Simulation summary

## a-SiO$_2$ (4.1 OH/nm²), reaction RuCpEt(CO)2 → Ru(C5H5)Et(CO)* + CO (RuCpEt(CO)2 = dicarbonyl(cyclopentadienyl)(ethyl)ruthenium) at a full inhibitor layer of bis(dimethylamino)dimethylsilane (bound by SiMe2(NMe2)2 + H* → SiC4H12N* + C2H7N; 2.1 per nm²), slab cell with a surface area of 1.45 nm²
optB88-vdW//r2SCAN+rVV10 results
remark: not checked against measurements; one patch of a glass that a learned potential made; the slab has a lower form
energy change of reaction from isolated reactants to adsorbed products: 1.61 eV
energy of the separated products relative to the separated reactants: 1.82 eV

## clean TiN(100), reaction InMe3 → InMe2* + Me* (InMe3 = trimethylindium) at a full inhibitor layer of aniline (bound by aniline → C6H6N* + ½ H2; 4.5 per nm²), less one molecule per cell,, slab cell with a surface area of 1.78 nm²
optB88-vdW//r2SCAN+rVV10 results
remark: not checked against measurements
energy change of reaction from isolated reactants to adsorbed products: -0.25 eV